## the gas-phase dissociative ionization e⁻ + Sc(vinyl)3 → Sc(vinyl)2 + C2H3⁺ + 2 e⁻
CCSD(T)//ωB97X-D3(BJ) results
remark: not checked against measurements
thermochemical threshold Eth(0 K): 12.43 eV

## amorphous In-Ga-O with In:Ga = 1:1, O atom (bonded to 2 In and 1 Ga; 3.18 Å from the defect) at interstitial H (charge -1; as H on metal; nearest metals In at 1.7 Å, Ga at 2.7 Å, In at 2.8 Å, Ga at 2.8 Å and Ga at 3.4 Å)
r²SCAN results
remark: such values missed their lab check; a learned potential made the glass; usually not the lowest form at this charge
oxygen-17 quadrupolar coupling C_Q: 5.82 MHz
electric field gradient asymmetry parameter: 0.51

## reaction Al(CH3CH(CH2)CH3)(iPr-amd)* → Al(CH3CH(CH2)CH3)* + iPr-amd* on Al/Cu-terminated η2-CuAl(001) (axes b < c < a), iPr-amd: N,N'-diisopropylacetamidinate
rev-vdW-DF2 results
remark: this method puts whole depositions too far uphill
reaction energy for separately adsorbed reactants and products: 0.26 eV

## surface-bound CH₂CHCHCH on aluminum-terminated Ni₂Al₃(10-11)
r2SCAN+rVV10//rev-vdW-DF2 results
remark: the same calculation in rev-vdW-DF2 missed its lab check
formation energy referenced to gas-phase CH₄ and H₂: 3.52 eV

## 3C-SiC crystal (F-43m) with 3.0×10²¹ thallium atoms per cubic centimeter incorporated on 6.25% of its carbon sites, neutral dopants arranged periodically, fixed undoped r2SCAN cell, without spin-orbit interaction
r²SCAN results
remark: not checked against measurements; one dopant per cell can't show mixed charge states
number of delocalized host-band carriers per dopant atom: 0.00

## hydroxylated monoclinic HfO2(-111), with 2.3 terminal OH and 2.3 bridging OH per nm², band of the Hf-O stretch of O bonded to three Hf and Si (one mode per cell) at the reacting site after the step O-H* + Si(nPr)Cl3 → O-Si(nPr)Cl2* + HCl, 1.3 nm² cell
PBEsol results
remark: not checked against measurements; the product may have lower forms; less sure, as it couples to atoms that were held; rough, from few k-points
absolute IR intensity A per cell (E ∥ surface, both directions summed): 55 km/mol

## a-In–Ga–Zn–O with cation ratio In:Ga:Zn = 2:1:3, Zn atom (bonded to 4 O; to 5 O without the defect; 3.95 Å from the defect) at an O vacancy holding one H (charge +1; as H on metal; the missing O was bonded to 1 Ga and 3 Zn; nearest metals Zn at 1.8 Å, Zn at 2.0 Å, Zn at 2.3 Å, Ga at 2.9 Å and Zn at 3.4 Å)
r²SCAN results
remark: such values missed their lab check; a learned potential made the glass
⁶⁷Zn quadrupole coupling constant (C_Q): 26.7 MHz
electric field gradient asymmetry parameter: 0.18

## an O vacancy near the interface of SiO2 on the polar faces of GaN, 2.8 Å into the amorphous SiO2 from interface 2, the N face, (000-1), of GaN against SiO2, total charge 0, reaction: Si-Si + H2 → Si-H + H-Si
HISS results
remark: one path at one site in one model; not checked against measurements
ΔEIS vs. neutral site + H₂(g): 0.01 eV
apparent activation energy relative to the separated neutral site and gas-phase H₂: 1.10 eV
energy of the final state with respect to the neutral site plus free H₂: -2.18 eV

## reaction SiCl* + H* → HCl* + Si* on Si/Ti-terminated Ti5Si3(0001)
RPBE//rev-vdW-DF2 results
remark: the program warned about an electronic state; only an estimate, as no saddle converged
activation energy Ea (reference: reactants adsorbed separately): 2.15 eV

## H₃PO₄-mediated Si–O bond scission in the SiGe model cluster Si(GeH₃)₃-OH in water, explicit solvation by 3 extra waters, 1 molar etchant, direct channel, not via an adduct
r2SCAN-D4/SMD//B3LYP-D4 results
remark: this method missed its lab check
ΔG of the reactant complex vs. separated reactants (25 °C): 19.0 kJ/mol
free-energy level of the transition state relative to the separated reactants, Si-O bond making with Si-O scission and H transfer, 25 °C: 70.1 kJ/mol
G_rel of the product complex (25 °C, reference: infinitely separated reactants): 6.0 kJ/mol

## cubic Sc₂O₃, Sc-vacancy-assisted migration of Sc-site Ge, path: the lowest for long-range travel, charge -2
HSE06 results
remark: a rival form or path lies close; not checked against measurements
lowest principal value of the migration dipole tensor, P_saddle − ⟨P_ground⟩ with the ground state averaged over its orientations (positive when it dilates the lattice): -12.2 eV
ΔP2 (ΔP1 ≤ ΔP2 ≤ ΔP3), principal values of the saddle-point elastic dipole minus the orientation-averaged ground-state dipole, positive = expansive: -3.1 eV
ΔP_max, largest principal elastic dipole of the transition state after subtracting the orientation-averaged ground-state dipole (positive for dilatation of the crystal): 6.6 eV

## monoclinic (P21/c) ZrO2 with Sc on 6.25% of the cation sites and W on 3.12% of the cation sites, stress-free, one quasi-random Zr29Sc2WO64 cell
r2SCAN+rVV10 results
crystal density: 5.877 g/cc
effective polar vibrational mode frequency: 347 cm^-1